DFT results

Formula, Symmetry, Theory, Remark, Result, experimental value
Sc₅Pt₄Cu, P4/mmm, DFT-r2SCAN, -, B0 137 GPa, -
Bi₂₅VO₄₀, C2, DFT-r2SCAN, -, energy above the hull (EAH) 3 meV per atom; cohesive energy (E_coh) 4.02 eV per atom; density 9.00 g/cm³; energy of formation including the spin-orbit interaction -1.202 eV per atom, -
cesium sodium lanthanum chloride (Cs₂NaLaCl₆), C2/m, r2SCAN+rVV10, -, average volume per atom 32.3 Å^3/atom, -
La₂SiO₄Te, Pbcm, DFT-r2SCAN, -, 2p orbital population per O atom (occupied states) 4.9; O 2p-band center vs. VBM (occupied states) -4.70 eV; 5s orbital population per Te atom (occupied states) 1.7; Te 5s-band center vs. VBM (occupied states) -10.16 eV; 5p orbital population per Te atom (occupied states) 4.6; Te 5p-band center vs. VBM (occupied states) -1.51 eV, -
Hg₃(PO₄)Cl, P2₁3, r2SCAN shifted to the HSE06 gap, -, static index of refraction (electronic only) 2.20; clamped-ion dielectric permittivity ε(∞) 4.84; n(589 nm) 2.32; Abbe coefficient 13; direct absorption edge (α = 1 μm⁻¹) 3.70 eV; computed onset energy in excess of the band gap Eg 0.11 eV, -
SrAg₂Te₂, P-3m1, r2SCAN+rVV10, elastically unstable, density 6.43 g/cm³, -
HfNiGe, Pnma, DFT-r2SCAN, -, shortest Ni–Ge bond length 2.40 Å; shortest Hf–Ge bond length 2.72 Å, -
ScAg₈Al₄, I4/mmm, DFT-r2SCAN, -, electric field gradient Vzz at Sc 0.64 ×10²¹ V/m²; quadrupole asymmetry parameter for scandium 0.00; abs(CQ) for Sc 3.39 MHz; highest Sc NQR frequency 0.726 MHz; electric field gradient Vzz at Al -0.82 ×10²¹ V/m²; quadrupole asymmetry parameter for aluminum 0.38, -
IrCu₂Al₄, Cmmm, DFT-r2SCAN, -, bare intraband plasma frequency ħω_p 5.07 eV; lowest principal unscreened plasma frequency 4.70 eV; energy of the lowest plasmon mode 18.37 eV; solar absorptance αs (opaque) 48 %; daylight transmittance of a 10 nm film 26 %; spectral width of the indefinite-permittivity range 0.00 eV, -
Ba₂InHfO₆, Fm-3m, DFT-r2SCAN, -, computed band gap Eg of the nonmetallic spin channel 5.55 eV, -
NaPb₂GaBr₆, R3, r2SCAN+rVV10, -, average volume per atom 33.9 Å^3/atom, -
Nb₂V₃W₆, C2/m, DFT-r2SCAN, -, free-carrier plasma frequency 5.11 eV; root mean square (RMS) electron velocity on the Fermi surface 5.32 ×10⁵ m/s; ρ·λ 11.0 ×10⁻¹⁶ Ω m²; lowest plasma frequency ωp 4.27 eV; maximum plasma frequency 6.06 eV; ρλ product along the best axis 8.24 ×10⁻¹⁶ Ω m², -
lead monosulfide (PbS), P6₃/mmc, r2SCAN+rVV10, -, band gap pressure coefficient -90.4 meV/GPa; computed hydrostatic deformation potential of the gap (dE_g/dlnV) 5.18 eV; computed dE_g^dir/d ln V 2.43 eV; bulk modulus of elasticity 57.4 GPa, "PbS (galena, B1 (rock-salt), Fm-3m): pressure slope of the gap -91 meV/GPa (298 K); PbS (galena, Fm-3m): bulk modulus 58.6 GPa (single crystal, 298 K, adiabatic)"
Sc2GaSi, P21/m, DFT-r2SCAN, -, average interband contribution to Im(ε) in the 800–2500 nm range 21, -
CuGe, P6₃/mmc, DFT-r2SCAN, -, E_f 0.12 eV per atom, -
germanium(IV) sulfate (Ge(SO₄)₂), C2/c, r2SCAN+rVV10, -, computed dE_g^dir/d ln V 0.83 eV; bulk modulus of elasticity 12.3 GPa, -